Calculated properties

formula; system; functional; remark; oxygen K-edge photoabsorption onset (defined by σ reaching 0.25 Mb) [eV]; O K-edge XAS intensity-weighted average energy (IWAE, 528–548 eV) [eV]; O K-edge NEXAFS peak position (1st of 3) [eV]; photon energy of O K-edge absorption peak 2 of 3 [eV]; O K-edge photoabsorption peak location (no. 3 of 3) [eV]
amorphous-phase InGaZnO4; O atom (neighbours In at 2.08 Å (which has 5 O), In at 2.11 Å (5 O), In at 2.14 Å (6 O)), no defects, quench #4, broadening = 1 eV, energy calibrated to expt. ZnO peak; LAK with a full core hole on r2SCAN geometries; "such values missed their lab check; a learned potential made the glass"; 531.11; 537.96; 532.7; 537.0; 542.1